First-principles data

| crystal | symmetry | system | theory | result | observed |
|---|---|---|---|---|---|
| LuSF | Pnma, No. 62 | temperature: 300 | Boltzmann equation in r2SCAN | r2SCAN direction-averaged lattice thermal conductivity κ<sub>L</sub> at 300 K 4.16 W/(m K); lattice contribution to the thermal conductivity along the least conducting axis at 300 K, calculated by solving the BTE with the r²SCAN functional 2.96 W/(m K); highest-to-lowest directional ratio of lattice thermal conductivity κ<sub>l</sub> at 300 K obtained by solving the BTE with r2SCAN force constants 1.74; relative coherence contribution to the lattice thermal conductivity at 300 K (BTE, r2SCAN) 5 % | - |
| Lu<sub>2</sub>Sn<sub>2</sub>O<sub>7</sub> | Fd-3m, No. 227 | temperature: 300 | Boltzmann equation in r2SCAN | r2SCAN direction-averaged lattice thermal conductivity κ<sub>L</sub> at 300 K 2.25 W/(m K); lattice contribution to the thermal conductivity along the least conducting axis at 300 K, calculated by solving the BTE with the r²SCAN functional 2.25 W/(m K); highest-to-lowest directional ratio of lattice thermal conductivity κ<sub>l</sub> at 300 K obtained by solving the BTE with r2SCAN force constants 1.00; mean fractional phonon linewidth ⟨Γ/ω⟩ at T = 300 K from r²SCAN 5.2 %; relative coherence contribution to the lattice thermal conductivity at 300 K (BTE, r2SCAN) 26 % | - |
| Li<sub>3</sub>VO<sub>4</sub> | P6<sub>3</sub>mc, No. 186 | temperature: 300 | Boltzmann equation in r2SCAN | r2SCAN direction-averaged lattice thermal conductivity κ<sub>L</sub> at 300 K 15.9 W/(m K) | - |
| Hg<sub>2</sub>GeS<sub>4</sub> | Pmn2<sub>1</sub>, No. 31 | - | Boltzmann equation in r2SCAN | r2SCAN direction-averaged lattice thermal conductivity κ<sub>L</sub> at 300 K 0.58 W/(m K) | - |
| cubic Y2O3 | Ia-3 | temperature: 300 | Boltzmann equation in r2SCAN | r2SCAN direction-averaged lattice thermal conductivity κ<sub>L</sub> at 300 K 13.2 W/(m K); lattice contribution to the thermal conductivity along the least conducting axis at 300 K, calculated by solving the BTE with the r²SCAN functional 13.19 W/(m K); highest-to-lowest directional ratio of lattice thermal conductivity κ<sub>l</sub> at 300 K obtained by solving the BTE with r2SCAN force constants 1.00; mean relative phonon linewidth at 300 K (BTE, r2SCAN) 1.3 %; relative coherence contribution to the lattice thermal conductivity at 300 K (BTE, r2SCAN) 7 % | thermal conductivity = 14 W/(m K) (293 K) |
| ordered NaBr<sub>0.4</sub>Cl<sub>0.6</sub> | R-3m, No. 166 | temperature: 300 | Boltzmann equation in r2SCAN | r2SCAN direction-averaged lattice thermal conductivity κ<sub>L</sub> at 300 K 1.98 W/(m K); lattice contribution to the thermal conductivity along the least conducting axis at 300 K, calculated by solving the BTE with the r²SCAN functional 1.56 W/(m K); highest-to-lowest directional ratio of lattice thermal conductivity κ<sub>l</sub> at 300 K obtained by solving the BTE with r2SCAN force constants 1.41; mean relative phonon linewidth at 300 K (BTE, r2SCAN) 4.5 %; relative coherence contribution to the lattice thermal conductivity at 300 K (BTE, r2SCAN) 13 % | - |
| Ra<sub>2</sub>IBrF<sub>2</sub> | P2<sub>1</sub>/m, No. 11 | - | Boltzmann equation in r2SCAN | r2SCAN direction-averaged lattice thermal conductivity κ<sub>L</sub> at 300 K 1 W/(m K) | - |
| SmVO4 | I41/a | temperature: 300 | Boltzmann equation in r2SCAN | r2SCAN direction-averaged lattice thermal conductivity κ<sub>L</sub> at 300 K 6.8 W/(m K); lattice contribution to the thermal conductivity along the least conducting axis at 300 K, calculated by solving the BTE with the r²SCAN functional 5.86 W/(m K); highest-to-lowest directional ratio of lattice thermal conductivity κ<sub>l</sub> at 300 K obtained by solving the BTE with r2SCAN force constants 1.24; mean relative phonon linewidth at 300 K (BTE, r2SCAN) 1.6 %; relative coherence contribution to the lattice thermal conductivity at 300 K (BTE, r2SCAN) 5 % | - |
| Na2S | P-62m | temperature: 300 | Boltzmann equation in r2SCAN | r2SCAN direction-averaged lattice thermal conductivity κ<sub>L</sub> at 300 K 1.49 W/(m K) | - |
| trirutile MgTa<sub>2</sub>O<sub>6</sub> | - | temperature: 300 | Boltzmann equation in r2SCAN | r2SCAN direction-averaged lattice thermal conductivity κ<sub>L</sub> at 300 K 6 W/(m K); mean relative phonon linewidth at 300 K (BTE, r2SCAN) 3.0 %; relative coherence contribution to the lattice thermal conductivity at 300 K (BTE, r2SCAN) 9 % | - |
| CoPS | Pmn2<sub>1</sub>, No. 31 | temperature: 300 | Boltzmann equation in r2SCAN | r2SCAN direction-averaged lattice thermal conductivity κ<sub>L</sub> at 300 K 68.1 W/(m K) | - |
| BeWN<sub>2</sub> | P6<sub>3</sub>mc, No. 186 | temperature: 300 | Boltzmann equation in r2SCAN | r2SCAN direction-averaged lattice thermal conductivity κ<sub>L</sub> at 300 K 43.5 W/(m K); mean relative phonon linewidth at 300 K (BTE, r2SCAN) 1.2 %; relative coherence contribution to the lattice thermal conductivity at 300 K (BTE, r2SCAN) 0.0 % | - |
| Cu<sub>2</sub>AlBS<sub>4</sub> | I-42m, No. 121 | temperature: 300 | Boltzmann equation in r2SCAN | r2SCAN direction-averaged lattice thermal conductivity κ<sub>L</sub> at 300 K 8.9 W/(m K); lattice contribution to the thermal conductivity along the least conducting axis at 300 K, calculated by solving the BTE with the r²SCAN functional 7.57 W/(m K); highest-to-lowest directional ratio of lattice thermal conductivity κ<sub>l</sub> at 300 K obtained by solving the BTE with r2SCAN force constants 1.27; mean relative phonon linewidth at 300 K (BTE, r2SCAN) 1.8 %; relative coherence contribution to the lattice thermal conductivity at 300 K (BTE, r2SCAN) 2 % | - |
| ThAgAsO | P4/nmm, No. 129 | temperature: 300 | Boltzmann equation in r2SCAN | r2SCAN direction-averaged lattice thermal conductivity κ<sub>L</sub> at 300 K 3.85 W/(m K) | - |
| NaBi<sub>2</sub>InO<sub>6</sub> | P2<sub>1</sub>, No. 4 | temperature: 300 | Boltzmann equation in r2SCAN | r2SCAN direction-averaged lattice thermal conductivity κ<sub>L</sub> at 300 K 1.44 W/(m K); lattice contribution to the thermal conductivity along the least conducting axis at 300 K, calculated by solving the BTE with the r²SCAN functional 1.34 W/(m K); highest-to-lowest directional ratio of lattice thermal conductivity κ<sub>l</sub> at 300 K obtained by solving the BTE with r2SCAN force constants 1.17; mean fractional phonon linewidth ⟨Γ/ω⟩ at T = 300 K from r²SCAN 6.5 %; relative coherence contribution to the lattice thermal conductivity at 300 K (BTE, r2SCAN) 38 % | - |
| Nd<sub>3</sub>NbO<sub>7</sub> | Cmc2<sub>1</sub>, No. 36 | temperature: 300 | Boltzmann equation in r2SCAN | r2SCAN direction-averaged lattice thermal conductivity κ<sub>L</sub> at 300 K 2.32 W/(m K); lattice contribution to the thermal conductivity along the least conducting axis at 300 K, calculated by solving the BTE with the r²SCAN functional 1.95 W/(m K); highest-to-lowest directional ratio of lattice thermal conductivity κ<sub>l</sub> at 300 K obtained by solving the BTE with r2SCAN force constants 1.54; mean fractional phonon linewidth ⟨Γ/ω⟩ at T = 300 K from r²SCAN 3.9 %; relative coherence contribution to the lattice thermal conductivity at 300 K (BTE, r2SCAN) 25 % | - |